Computed values

r2SCAN on HSE06 geometries gives Ni on Ti's site in rutile TiO2 in P42/mnm (charge +2, spin 1, about Cs symmetry, nucleus: O with 3 Ti at 1.88 to 2.13 Å, 2.74 Å from the atom with the most spin) (remark: a lower, rearranged state exists; the ground state is unsure) a ¹⁷O NQCC of -1.60 MHz and a Voronoi spin population of the atom of 0.065 electrons.
HSE06 gives hafnium-site titanium in HfO2 in No. 29 (charge -2, spin 1, about C1 symmetry, nucleus: Hf with 7 O at 2.04 to 2.23 Å, 3.88 Å from the atom with the most spin) (remark: the electron may be partly the host's own) a Voronoi spin population of the atom of 0.004 electrons and a Nd↑ − Nd↓ in the atom's PAW sphere of 0.004 electrons.
HSE06 gives an indium-vacancy complex in alpha-Ge (global-minimum configuration found for each charge state) (remark: the spin is unsure) a CTL (-1/-2) referenced to the valence band edge, cell volume changed hydrostatically by -1.5% of 0.437 eV, a CTL (-1/-2) referenced to the valence band edge, cell volume changed hydrostatically by +1.5% of 0.416 eV, an ε(-1/-2) − E_VBM at -2% (001) biaxial strain, lowest-energy orientation of 0.289 eV, an ε(-1/-2) − E_VBM at +2% (001) biaxial strain, lowest-energy orientation of 0.205 eV, a thermodynamic transition level (-1/-2) relative to the valence band maximum, uniaxial stress along [110] giving -1% strain, energetically preferred orientation of 0.342 eV and a thermodynamic transition level (-1/-2) relative to the valence band maximum, uniaxial stress along [110] giving +1% strain, energetically preferred orientation of 0.343 eV.
DD-PBE0 on HSE06 geometries gives the complex formed by the chromium interstitial and substitutional zinc in diamond cubic Si (charge -1, spin 5/2, about C3v symmetry, nucleus: Si with 4 Si at 2.36 Å, 4.59 Å from the atom with the most spin, mean of 3 alike) (remark: the isotropic part lacks core polarization) an A_iso(²⁹Si) of -4.31 MHz and a ²⁹Si anisotropic hyperfine parameter b (with A∥ = a + 2b) of -0.15 MHz.
HSE06 on r2SCAN+rVV10 geometries gives polar orthorhombic (Pca21) HfO2 with Ca on 6.25% of the cation sites and compensating vacancies on 3.12% of the O sites (clamped to the polar phase's (001) plane at +2% biaxial strain, in its own lowest orientation, one quasi-random Hf30Ca2O62 cell) (remark: not checked against measurements) a calculated energy band gap (counting any defect levels) of 5.18 eV.
r²SCAN predicts that interstitial H in amorphous In-Sn oxide (In:Sn = 5:1) (charge +1, as a hydroxyl whose O is bonded to Sn at 2.08 Å, In at 2.21 Å, In at 2.43 Å, with the next O 1.95 Å from H) (remark: a learned potential made the glass; this method's wavenumbers just missed their lab check) has a harmonic O-H stretching frequency of 3572 1/cm, a d(O–H) of 0.974 Å and a Bader charge of H of 0.60 e.
DD-r2SCAN gives the complex formed by silicon-site titanium and a silicon-on-carbon antisite in 4H-SiC in No. 186 (global-minimum configuration found for each charge state) (remark: not checked against measurements) a ΔV_rel (q = +1, EF = EV) of 18.0 Å³, a relaxation volume for q = +1, EF at the CBM of 18.5 Å³, a gradient of formation energy against tensile biaxial strain, (001) plane, charge +1, p-type limit (EF at VBM) of -734 meV/% and a strain coefficient of the formation energy for uniaxial stress along [100], tension positive, charge state q = +1, EF = VBM of -293 meV/%.
r2SCAN+rVV10 gives a short-circuited ZrN(111)/Al0.75Y0.25N(0001)/ZrN(111) capacitor with a wurtzite film and Zr-terminated electrodes (abrupt single-domain model, film of 8 cation layers, zigzag-chain ordering of the minority cation, NaCl-type ZrN coherently strained to the film, at the interface where P points from the electrode into the film) (remark: not checked against measurements) a surface density of contacts between the film's N and the electrode's Zr of 32.2 per nm², a length of the shortest contact between nitrogen in the film and zirconium in the electrode of 2.36 Å, an avg. contact length, film N to electrode Zr of 2.52 Å, a surface density of contacts between the film's Al and the electrode's Zr of 24.2 per nm², a length of the shortest contact between aluminum in the film and zirconium in the electrode of 2.97 Å and an avg. contact length, film Al to electrode Zr of 2.99 Å.
HSE06 gives the complex formed by the hydrogen interstitial and oxygen-site fluorine in α-quartz SiO2 (μ_tot(q = +2) = 0 μB, μ_tot(q = +1) = 1 μB, q = +1 in a metastable atomic configuration) (remark: one charge is never the lowest (negative U); the pair isn't bound at some charges; such energies were too low in their lab check) a vertical defect-to-conduction-band transition energy, initial charge +1 of 5.91 eV and a vertical optical emission energy, defect to valence band, charge +1 before capture of 1.91 eV.
HSE06 predicts that a Ga dangling bond (backed by two As and one O) with added Br near the interface of Al2O3 on cation-terminated In0.5Ga0.5As(001) (0.4 Å into the In0.5Ga0.5As from interface 1, the upper cation-terminated (001) face of In0.5Ga0.5As against Al2O3) (remark: one site in one model; the site was built around H, so may be tight; a lower structure may be missing; not checked against measurements) has an energy of reaction for passivation, with the atomic chemical potential fixed by Br2 molecules and EF at the centre of the In0.5Ga0.5As band gap (negative if energy is released) of -1.58 eV and a defect passivation reaction energy from HBr evolving 1/2 H2, exothermic negative, EF at midgap of In0.5Ga0.5As of -1.04 eV.
HSE06 gives silicon-site technetium in beta-Si3N4 (spin-polarized, total moment 2 μB at charge state -5 and 1 μB at charge state -6) (remark: an unsure charge correction; such values missed their lab check) a Franck–Condon energy EFC in final charge state -5, from the ground-state geometry of initial charge state -6 of 0.75 eV, a Huang–Rhys factor for lattice relaxation after the charge-state change -6 → -5, evaluated in charge state -5 of 12, an effective phonon energy ħΩ in charge state -5, along the -5/-6 configuration coordinate of 50 meV, a Franck–Condon energy EFC in final charge state -6, from the ground-state geometry of initial charge state -5 of 0.77 eV, a Huang–Rhys factor for lattice relaxation after the charge-state change -5 → -6, evaluated in charge state -6 of 13 and an effective phonon energy ħΩ in charge state -6, along the -5/-6 configuration coordinate of 52 meV.
r2SCAN-D4/SMD//B3LYP-D4 with 12 explicit outer waters gives the ligand substitution reaction [Co(C3H4N2)(H2O)5]³⁺ + C3H4N2 → [Co(C3H4N2)2(H2O)4]³⁺ + H2O in water (ligand, in any protonation state: imidazole) (remark: the same calculation in ωB97M-V/SMD missed its lab check; the method's mean absolute error on like measurements is 2.9 log units; a species may have a lower form) a log₁₀ K_bind (25 °C) of 2.2.
PBEsol on HSE06 geometries predicts that an oxygen divacancy in hexagonal La2O3 (charge +1, spin 1/2, on the O site with 6 La at a mean 2.73 Å and the O site with 4 La at a mean 2.39 Å, about Cs symmetry, nucleus: La with 6 O at 2.33 to 2.74 Å, 6.94 Å from the atom with the most spin) (remark: hardly checked against measurements for such a metal; the orbital term is left out, and may be large; the isotropic part lacks core polarization) has an A_iso(¹³⁹La) of 40.4 MHz and an axial component T of the ¹³⁹La A-tensor (A∥ = a_iso + 2T) of 11.3 MHz.
r²SCAN gives a Zn atom (neighbours O at 1.89, 1.95, 2.03 and 2.06 Å; nearest metal Zn at 2.67 Å; 4.77 Å from the defect) at an O vacancy holding one H (charge 0; as H on metal; the missing O was bonded to 2 In and 1 Zn; nearest metals Zn at 1.8 Å, In at 1.8 Å, In at 3.3 Å, Ga at 3.5 Å and In at 3.5 Å) in amorphous oxide with a metal composition of In:Ga:Zn = 4:2:3 (remark: not checked against measurements; a learned potential made the glass; it may ionize in a larger cell; the isotropic part lacks core polarization; this form is never the stable one in HSE06) a ⁶⁷Zn isotropic hf coupling of -1.4 MHz, a zinc-67 principal hyperfine parameter A of smallest magnitude of -0.6 MHz, an intermediate-magnitude principal component of the zinc-67 hyperfine interaction of 1.3 MHz and a ⁶⁷Zn hyperfine principal value (largest in magnitude) of -4.9 MHz.
PBEsol gives a single CuInP2S6-type layer of AgSbP2S6 (relaxed from a polar initial structure) (remark: not checked against measurements; another form is lower than the polar one) a valence-band maximum (VBM) vs. vacuum above the slab of -5.767 eV and an EC − E_vac,top of -4.115 eV.
HISS + one-dimensional multiphonon theory with HSE06 coupling predicts that an oxygen–gallium divacancy in InGaZnO4 in No. 10 (cation-ordered structure, O site coordinated by 2 Ga + 2 Zn, average distance 1.99 Å, total magnetic moment 1 μB for q = +2 and 2 μB for q = +1, metastable configuration for q = +2) (remark: may be a broken-symmetry spin state; one charge is never the lowest (negative U); the carrier's state changes on the way, so the curve is extrapolated; from an extrapolated curve; other routes probably dominate; such values missed their lab check badly, and real capture can be far faster) has a direct multiphonon electron capture cross-section at room temperature, charge state +2 of 2.7e-21 cm².
HSE06-D3//r2SCAN+rVV10 gives H2O2 adsorption on clean P4_2/mnm SnO2(110) (coverage 0.78 per nm², reacted: split into O2H (on Sn) and H (on O), 1 O-H bond opened) (remark: depends on the slab's thickness; other products may be lower) an energy change on reactive adsorption of the gas-phase molecule (negative if exothermic) of -2.03 eV.
DD-RSH-CAM gives lead-site gold in B1 PbSe a r_min(Au–Se), charge state q = -1 of 2.47 Å and an off-center displacement of Au (charge state -1) of 1.36 Å.
ωB97M-V/C-PCM//B3LYP-D4 gives the solution-phase reaction SiF3(OAl(OH)2(H2O)) + H3PO4 = SiF3(OP(O)(OH)2) + Al(OH)3(H2O) (as written, in water) (undissociated solutes at 1 mol L⁻¹ in pure water, no explicit solvent molecules) (remark: checked against only a few measurements) a free-energy change ΔG from reactants to products at 25 °C of 53.5 kJ/mol.
HSE06 on r2SCAN geometries gives a Ga atom (bonded to 5 O; 3.95 Å from the defect) at an O vacancy (charge 0; the missing O was bonded to 2 Ga and 1 Zn; nearest metals Ga at 1.6 Å, Ga at 1.6 Å, Zn at 2.3 Å, Ga at 2.9 Å and Ga at 3.2 Å) in amorphous GaZnO_x (Ga/Zn = 5/1) (remark: such values missed their lab check; a learned potential made the glass) a ⁷¹Ga quadrupolar coupling constant C_Q of -11.7 MHz.
PBE0-D3(BJ)//ωB97X-D3(BJ) predicts that the gas-phase ion-pair formation e⁻ + V(NtBu)I3 → V(NtBu)I2⁺ + I⁻ + e⁻ (remark: not checked against measurements) has a thermodynamic threshold (T = 0 K) of 7.36 eV.
a collision-limit estimate on PBE0-D3(BJ) gives the gas-phase reaction Pt(C5Me5)Me3 → PtMe3 + C5Me5 (remark: not checked against measurements) an upper-limit estimate of log10(k∞ / s⁻¹) at T = 200 °C of -12.0, an upper-limit estimate of log10(k∞ / s⁻¹) at T = 300 °C of -6.3 and an upper-limit estimate of log10(k∞ / s⁻¹) at T = 400 °C of -2.3.
r2SCAN on r2SCAN+rVV10 geometries predicts that a C atom (in C8H20N2Si; bonded to N and 3 C; C-N 1.47 Å, C-C 1.53 Å) of reacted SiH2(NHtBu)2 (split into C8H20N2Si (on O and Ru) and 2 × H (on Ru)) on Ru(0001)-(2×2) with 0.25 ML of O in hcp sites (coverage = 0.57/nm2) (remark: other products may be lower) has a ground-state q_Bader(C) of 0.46 e, a Bader atomic charge q(C) in the core-hole final state, hole charge counted of -0.67 e and an extra electrons in the adsorbate's Bader volumes with the core hole relative to the ground state (overestimate of charge transfer) of 0.36.
r²SCAN predicts that an O atom (bonded to 1 In, 2 Ga and 1 Zn at 1.90 to 2.24 Å) in amorphous oxide with a metal composition of In:Ga:Zn = 1:3:6 (defect-free, melt-quenched sample 5) (remark: such values missed their lab check; a learned potential made the glass) has a ¹⁷O quadrupole coupling C_Q (eQV_zz/h) of 1.92 MHz and a quadrupolar asymmetry parameter ηQ of 0.46.